compound	symmetry	functional	result	measured
HfTa10Nb3C7	P3	DFT-r2SCAN	D<sub>calc</sub> 13.26 g/cc; energy above the convex hull of competing phases 13 meV atom⁻¹; E<sub>coh</sub> per atom 8.22 eV atom⁻¹; electronic density of states at the Fermi level N(E<sub>F</sub>) 0.16 per eV per atom	-
Sn4Si2TeSeS6	P1	r²SCAN+rVV10	D<sub>calc</sub> 4.22 g/cc; E<sub>coh</sub> per atom 3.91 eV atom⁻¹	-
triclinic Zn<sub>4</sub>In<sub>15</sub>GaO<sub>4</sub>N<sub>16</sub>	P1, no. 1	r²SCAN+rVV10	D<sub>calc</sub> 6.71 g/cc; energy above the convex hull of competing phases 28 meV atom⁻¹; E<sub>coh</sub> per atom 3.89 eV atom⁻¹	-
orthorhombic bismuth arsenide	Pnma, no. 62	HSE06+D3	D<sub>calc</sub> 9.12 g/cc	-
Bi2SeS2	R-3m	DFT-r2SCAN	D<sub>calc</sub> 6.57 g/cc; energy above the convex hull of competing phases 38 meV atom⁻¹; E<sub>coh</sub> per atom 2.99 eV atom⁻¹	-
CuTa3O8	P-1	DFT-r2SCAN	D<sub>calc</sub> 7.47 g/cc; energy above the convex hull of competing phases 18 meV atom⁻¹; E<sub>coh</sub> per atom 6.96 eV atom⁻¹	-
orthorhombic Sr<sub>11</sub>GaBi<sub>6</sub>Sb<sub>3</sub>	Iba2, no. 45	r²SCAN+rVV10	D<sub>calc</sub> 6.01 g/cc; energy above the convex hull of competing phases -25 meV atom⁻¹; E<sub>coh</sub> per atom 3.42 eV atom⁻¹	-
tetragonal Cd<sub>2</sub>TeS	P-4m2, no. 115	DFT-r2SCAN	D<sub>calc</sub> 5.33 g/cc; energy above the convex hull of competing phases 41 meV atom⁻¹; E<sub>coh</sub> per atom 2.48 eV atom⁻¹	-
sinoite (disilicon dinitride oxide)	-	DFT-r2SCAN	D<sub>calc</sub> 2.80 g/cc; energy above the convex hull of competing phases -26 meV atom⁻¹; E<sub>coh</sub> per atom 6.18 eV atom⁻¹	density 2.8 g/cm³ (theoretical (fully dense) density)
orthorhombic LaNiH<sub>4</sub>	Cmcm, no. 63	DFT-r2SCAN	D<sub>calc</sub> 5.87 g/cc; energy above the convex hull of competing phases -11 meV atom⁻¹; E<sub>coh</sub> per atom 3.54 eV atom⁻¹; electronic density of states at the Fermi level N(E<sub>F</sub>) 0.17 per eV per atom	-
BeGeSb2	I-42d	r²SCAN+rVV10	D<sub>calc</sub> 5.37 g/cc; energy above the convex hull of competing phases 16 meV atom⁻¹; E<sub>coh</sub> per atom 3.36 eV atom⁻¹	-
tetragonal RbTlIn<sub>2</sub>Se<sub>4</sub>	I422, no. 97	r²SCAN+rVV10	D<sub>calc</sub> 6.04 g/cc; energy above the convex hull of competing phases 3 meV atom⁻¹; E<sub>coh</sub> per atom 3.30 eV atom⁻¹	-
rhombohedral HfAs	R3m, no. 160	r²SCAN+rVV10	D<sub>calc</sub> 10.74 g/cc; energy above the convex hull of competing phases 46 meV atom⁻¹; E<sub>coh</sub> per atom 6.00 eV atom⁻¹; electronic density of states at the Fermi level N(E<sub>F</sub>) 0.17 per eV per atom	-
BiBr3	R-3c	DFT-r2SCAN	D<sub>calc</sub> 5.39 g/cc; energy above the convex hull of competing phases 41 meV atom⁻¹; E<sub>coh</sub> per atom 2.37 eV atom⁻¹	BiBr3 (P21/c): density 5720 kg/m³ (298 K), cohesive energy 1.96 eV per atom (heats of formation)
tetragonal LiCuO<sub>2</sub>	I4/m, no. 87	r²SCAN+U	D<sub>calc</sub> 3.63 g/cc; energy above the convex hull of competing phases 77 meV atom⁻¹	-
orthorhombic Ru<sub>4</sub>BeSi<sub>2</sub>	Pnma, no. 62	DFT-r2SCAN	D<sub>calc</sub> 9.15 g/cc; E<sub>coh</sub> per atom 5.87 eV atom⁻¹; electronic density of states at the Fermi level N(E<sub>F</sub>) 0.535 per eV per atom	-
orthorhombic strontium orthostannate	Cmce, no. 64	DFT-r2SCAN	D<sub>calc</sub> 5.71 g/cc; energy above the convex hull of competing phases -10 meV atom⁻¹; E<sub>coh</sub> per atom 5.24 eV atom⁻¹	-
hexagonal YHSe	P-6m2, no. 187	DFT-r2SCAN	D<sub>calc</sub> 5.61 g/cc; energy above the convex hull of competing phases -88 meV atom⁻¹; E<sub>coh</sub> per atom 4.66 eV atom⁻¹	-
tetragonal Si<sub>3</sub>As<sub>4</sub>	I-42m, no. 121	r²SCAN+rVV10	D<sub>calc</sub> 4.23 g/cc; energy above the convex hull of competing phases 53 meV atom⁻¹; E<sub>coh</sub> per atom 3.87 eV atom⁻¹	-
monoclinic Ca<sub>2</sub>Ti<sub>2</sub>SnO<sub>8</sub>	C2/m, no. 12	r²SCAN+rVV10	D<sub>calc</sub> 4.23 g/cc; energy above the convex hull of competing phases 58 meV atom⁻¹; E<sub>coh</sub> per atom 6.21 eV atom⁻¹	-
rhombohedral NaSnS<sub>2</sub>	R-3m, no. 166	r²SCAN+rVV10	D<sub>calc</sub> 3.95 g/cc; energy above the convex hull of competing phases 88 meV atom⁻¹; E<sub>coh</sub> per atom 3.52 eV atom⁻¹; electronic density of states at the Fermi level N(E<sub>F</sub>) 0.55 per eV per atom	-
Lu2AgAsTe2	R-3m	r²SCAN+rVV10	D<sub>calc</sub> 8.51 g/cc; E<sub>coh</sub> per atom 4.62 eV atom⁻¹; electronic density of states at the Fermi level N(E<sub>F</sub>) 0.021 per eV per atom	-
Zr5AlGe2N	Cmcm	DFT-r2SCAN	D<sub>calc</sub> 6.67 g/cc; energy above the convex hull of competing phases 25 meV atom⁻¹; E<sub>coh</sub> per atom 6.01 eV atom⁻¹; electronic density of states at the Fermi level N(E<sub>F</sub>) 0.65 per eV per atom	-
monoclinic LiCr<sub>2</sub>Te<sub>4</sub>	C2/m, no. 12	DFT-r2SCAN	D<sub>calc</sub> 5.79 g/cc; energy above the convex hull of competing phases 3 meV atom⁻¹; E<sub>coh</sub> per atom 3.11 eV atom⁻¹; electronic density of states at the Fermi level N(E<sub>F</sub>) 0.31 per eV per atom	-